First-principles data

| compound | system | functional | remark | out-of-plane dipole moment per unit area P_2D (positive upward) [pC/m] | step in the planar-averaged electrostatic potential, upper vacuum minus lower [V] |
|---|---|---|---|---|---|
| AlGaSSe2 monolayer (α-In2Se3 type, Se-Al-S-Ga-Se bottom to top) | initialized polar with the tetrahedrally coordinated metal underneath the octahedrally coordinated one, then relaxed | HSE06 on r²SCAN+rVV10 geometries | not checked against measurements; the polar form has no barrier to reversal; another form is lower than the polar one | -12.99 | -1.467 |